## YScV2O8 (I-4m2)
r2SCAN results
formation energy: -3.21 eV per atom